Computed values

| Compound | System | Method | Remark | Result |
|---|---|---|---|---|
| HF-treated Si(110) (starting termination of one H per top Si, uptake of 4.8 HF per nm²) | recoil ejection of F from the surface, outermost F atom with 1 F-Si bond to the surface, recoil along the outward surface normal, 1.25 nm² cell, 0 K | r2SCAN molecular dynamics | not checked against measurements | outward kinetic energy of the emitted fluorine atom far from the surface, estimated for a recoil of 8.576 eV 0.67 eV; outward kinetic energy of the emitted fluorine atom far from the surface, estimated for a recoil of 9.686 eV 2.12 eV |
| molybdenum (110) (clean starting surface, added fluorine coverage 4.8 nm⁻²) | recoil ejection of F from the surface, primary knock-on atom F in the topmost position, 3 F–Mo bonds to the slab, directed along the normal toward vacuum, 0.84 nm² cell, 0 K | r2SCAN molecular dynamics | not checked against measurements; the fragment may still share charge with the slab where its flight was stopped | outward kinetic energy of the emitted fluorine atom far from the surface, estimated for a recoil of 5.613 eV 0.17 eV |